DFT results

monoclinic HfO2 (space group P21/c), Sn on Hf's site next to Y on Hf's site, charge +1, spin 1, about C1 symmetry
functional: r²SCAN on HSE06 geometries
net spin on all the Hf atoms: -0.07 electrons
net spin on all the O atoms: 2.07 electrons
net spin on all the Sn atoms: -0.01 electrons
net spin on all the Y atoms: 0.00 electrons

HfSiO4 (space group I41/amd), P on Si's site next to Y on Hf's site, charge -1, spin 1/2, about C1 symmetry
functional: PBEsol on HSE06 geometries
remark: this charge is never the stable one
net spin on all the Hf atoms: 0.06 electrons
net spin on all the O atoms: 0.48 electrons
net spin on all the P atoms: 0.45 electrons
net spin on all the Si atoms: 0.01 electrons
net spin on all the Y atoms: 0.00 electrons